Simulation summary

Crystal  Symmetry  Functional  Result
SrPt$_{2}$InSb  P2$_{1}$/m  r2SCAN  real part of the dielectric constant at a wavelength of 633 nm -6.1; absorptive part ε$_{2}$ of the complex permittivity for 633 nm light 14
Rb$_{4}$Cl$_{3}$F  Cmmm  r2SCAN+rVV10 shifted to the HSE06 gap  refractive index n$_{a}$ at 589 nm 1.55; refractive index along the b axis at 589 nm 1.54; refractive index n$_{c}$ at 589 nm 1.54
SrMg$_{2}$FeH$_{8}$  P$\bar{3}$m1  r2SCAN shifted to the HSE06 gap  photon energy at which the direct absorption coefficient reaches 1 μm⁻¹ 4.32 eV; theoretical energy difference ΔE (absorption onset minus band gap) 0.46 eV; photon energy at which the direct absorption coefficient reaches 10 μm⁻¹ 5.80 eV; direct absorption coefficient at 589 nm 0.00 per μm; ideal solar cell efficiency for a 0.5 μm thick absorber with direct absorption only 0.0 %
ScNbRh$_{6}$  P$\bar{6}$m2  r2SCAN  Sc-site V$_{zz}$ -0.29 ×10²¹ V/m²; η$_{Q}$(Sc) 0.00; absolute value of the nuclear quadrupole coupling constant of scandium 1.57 MHz; highest-frequency Sc NQR line 0.336 MHz; Nb-site V$_{zz}$ -0.69 ×10²¹ V/m²; η$_{Q}$(Nb) 0.00
Cs$_{2}$CaCuBr$_{5}$  Cmc2$_{1}$  r2SCAN+rVV10  minimum Cu–Br interatomic distance 2.39 Å; minimum Ca–Br interatomic distance 2.83 Å; minimum Cs–Br interatomic distance 3.45 Å
NbV6W  Amm2  r2SCAN  C11 245 GPa; C12 122 GPa; C13 163 GPa; C22 273 GPa; C23 117 GPa; C33 259 GPa
La$_{2}$AgC  Cmcm  r2SCAN  shear modulus μ 23.6 GPa; Young's modulus 62.5 GPa; ν 0.33; D$_{calc}$ 6.84 g/cm3; hydrostatic bulk modulus 59.9 GPa; Ranganathan–Ostoja-Starzewski anisotropy index 0.30
YPd$_{2}$In$_{7}$  I4/mmm  r2SCAN  R(450 nm) 63 %; R(550 nm) 68 %; R(633 nm) 68 %; R(650 nm) 68 %
VO(SeO4)  C2/c  r2SCAN  hole effective mass perpendicular to the bc plane 7.9 mₑ; hole effective mass along the b axis 22 mₑ; c-axis hole effective mass 25 mₑ
Ba$_{2}$AlTaO$_{6}$  Fm$\bar{3}$m  r2SCAN  electron DOS effective mass 3.6 mₑ; effective density of states in the conduction band at 300 K 1.7e+20 cm⁻³; energy separation to the next conduction band 0.00 eV; effective mass of holes 2.0 mₑ; valence band DOS mass 6.7 mₑ; N$_{V}$ (300 K) 4.3e+20 cm⁻³
TiNbCuAu  P4mm  r2SCAN  mean imaginary dielectric constant ε₂ due to interband transitions at wavelengths of 800 to 2500 nm 28
La$_{2}$Au$_{2}$Zn  C2/m  r2SCAN  bare Drude plasma energy 2.78 eV; smallest eigenvalue of the unscreened plasma frequency tensor 2.54 eV; lowest bulk plasmon energy 11.77 eV; plasmonic figure of merit −ε′/ε″ at 633 nm 0.72; solar absorptance of an opaque sample 35 %; fraction of daylight transmitted by a 10-nm-thick film 36 %
ZrTe3  P21/m  r2SCAN+rVV10  N(E$_{F}$) 0.30 per eV per atom
Ti7NbN8  Fm-3m  r2SCAN  C11 630 GPa; C12 136 GPa; C44 168 GPa
CaAg$_{2}$Sn  Fm$\bar{3}$m  r2SCAN  mean Bader atomic volume of calcium 13.2 Å3; mean Bader atomic volume of silver 23.0 Å3; mean Bader atomic volume of tin 26.8 Å3
NiPd$_{4}$Pt$_{2}$  Cmmm  r2SCAN  R(450 nm) 68 %; R(550 nm) 72 %; R(633 nm) 76 %; R(650 nm) 76 %
Ba$_{2}$(OH)$_{2}$IBr  P3m1  r2SCAN shifted to the HSE06 gap  refractive index for 589 nm light polarised normal to the c axis 1.79; refractive index n$_{c}$ at 589 nm 1.82
Ba2InTiS5  Cmc21  r2SCAN+rVV10  C44 25.9 GPa; C55 35.9 GPa; C66 31.6 GPa
BaOsO$_{4}$I  C2/m  r2SCAN+rVV10  electron DOS effective mass 10 mₑ; effective density of states in the conduction band at 300 K 8.4e+20 cm⁻³; energy separation to the next conduction band of the same spin 0.25 eV; effective mass of holes 5.1 mₑ; valence band DOS mass 7.0 mₑ; N$_{V}$ (300 K) 4.7e+20 cm⁻³
Ni$_{15}$Zn$_{4}$Sn  P4/mmm  r2SCAN  volume 11.3 Å³/atom
Li2RhSi2  R-3m  r2SCAN  volume-normalized absorption cross section of a small nanosphere in water (400–700 nm) 16 μm²/μm³; volume-normalized absorption cross section of a small nanosphere in water (700–1350 nm) 12 μm²/μm³
MnCu$_{5}$Sn$_{2}$  P4/mmm  r2SCAN  R(450 nm) 56 %; R(550 nm) 61 %; R(633 nm) 62 %; R(650 nm) 63 %
Nb$_{2}$Ni$_{2}$Al  Cmmm  r2SCAN  C44 37.7 GPa; C55 81.6 GPa; C66 112 GPa
C$_{14}$H$_{12}$Cl$_{2}$OS  P1  r2SCAN+rVV10 shifted to the HSE06 gap  photon energy at which the direct absorption coefficient reaches 1 μm⁻¹ 4.55 eV; theoretical energy difference ΔE (absorption onset minus band gap) 0.03 eV; photon energy at which the direct absorption coefficient reaches 10 μm⁻¹ 4.58 eV; direct absorption coefficient at 589 nm 0.00 per μm; ideal solar cell efficiency for a 0.5 μm thick absorber with direct absorption only 0.0 %
Cs$_{2}$PbCuF$_{6}$  Fm$\bar{3}$m  r2SCAN  minimum Cu–F interatomic distance 2.05 Å; minimum Pb–F interatomic distance 2.44 Å; minimum Cs–F interatomic distance 3.18 Å
SrZnIn$_{2}$  Cmcm  r2SCAN  ε$_{2}$^inter(0.5 eV) 27; ε$_{2}$^inter(0.75 eV) 23; ε$_{2}$^inter(1 eV) 23; ε$_{2}$^inter(1.25 eV) 25; ε$_{2}$^inter(1.5 eV) 24; ε$_{2}$^inter(2 eV) 17
C$_{12}$H$_{16}$AuS$_{8}$  P1  r2SCAN+rVV10  number of 5d electrons per gold atom in filled states 9.1; occupied Au 5d band centre relative to E$_{F}$ -5.70 eV; number of 2p electrons per carbon atom in filled states 3.2; number of 1s electrons per hydrogen atom in filled states 0.6; occupied H 1s band centre relative to E$_{F}$ -6.02 eV; number of 3p electrons per sulfur atom in filled states 4.1
YNiC  P4$_{2}$/mmc  r2SCAN  number of 4d electrons per yttrium atom in filled states 2.0; number of 3d electrons per nickel atom in filled states 8.7; occupied Ni 3d band centre relative to E$_{F}$ -2.41 eV; number of 2p electrons per carbon atom in filled states 3.5; occupied C 2p band centre relative to E$_{F}$ -3.46 eV
Gd$_{3}$MoO$_{7}$  Pnma  r2SCAN+U  minimum Mo–O interatomic distance 1.87 Å; minimum Gd–O interatomic distance 2.28 Å
BaAg8In4  I4/mmm  r2SCAN  N(E$_{F}$) 0.34 per eV per atom
RbAg2NbCl8  P-1  r2SCAN+rVV10 shifted to the HSE06 gap  principal refractive index at 589 nm (41° from a) 1.77; refractive index at 589 nm for light polarized at 35° to b 2.12; refractive index at 589 nm approximately along c* 2.26
Fr$_{2}$HF  I4$_{1}$/amd  r2SCAN+rVV10  electron effective mass m* 0.64 mₑ